Simulation summary

With transition-state theory on ωB97M-V//r2SCAN+rVV10, we obtain for the reaction N-H* + AlMe3 → N-AlMe2* + CH4 (AlMe3 = trimethylaluminium) on amorphous Si3N4 with 4.3 NH2 and 4.3 NH per nm² (1.16 nm² cell, gas at 10 Pa) (remark: not checked against measurements; its edge-sharing tetrahedra may be unusually reactive; one patch of a glass that a learned potential made; the slab has a lower form) a Arrhenius activation energy of desorption of the gaseous product (250 °C) of 0.09 eV and a log10 of the rate constant of desorption of the gaseous product in s⁻¹ (250 °C) of 12.6.

Calculations on the reaction OH* + HexSH → C6H13S* + H2O (HexSH = hexanethiol) on amorphous SiO2 with 4.1 OH per nm² (1.45 nm² cell, gas at 10 Pa) with transition-state theory on rev-vdW-DF2//r2SCAN+rVV10 (remark: not checked against measurements; one patch of a glass that a learned potential made; the slab has a lower form) yield a Arrhenius activation energy of desorption of the gaseous product (250 °C) of 0.24 eV and a log10 of the rate constant of desorption of the gaseous product in s⁻¹ (250 °C) of 12.0.

Calculations on the reaction [C6H6N]* + HfI4 → I* + [C6H6N]HfI3 at a full inhibitor layer of aniline (bound by aniline + OH* → C6H6N* + H2O; 4.2 per nm²) on amorphous HfO2 with 6.7 OH per nm² (1.19 nm² cell, gas at 10 Pa) with transition-state theory on optB88-vdW//r2SCAN+rVV10 (remark: not checked against measurements; one patch of a glass that a learned potential made; with estimated vibrations) yield a Arrhenius activation energy of desorption of the gaseous product (250 °C) of 1.02 eV and a log10 of the rate constant of desorption of the gaseous product in s⁻¹ (250 °C) of 9.8.

With transition-state theory on ωB97M-V//r2SCAN+rVV10, we obtain for the reaction O-H* + WF6 → O-WF5* + HF on amorphous Al2O3 with 7.2 OH/nm² (surface cell area 1.11 nm², p = 10 Pa) (remark: not checked against measurements; one patch of a glass that a learned potential made; other bonds change too; the slab has a lower form) a Arrhenius activation energy of desorption of the gaseous product (250 °C) of 0.61 eV and a log10 of the rate constant of desorption of the gaseous product in s⁻¹ (250 °C) of 9.9.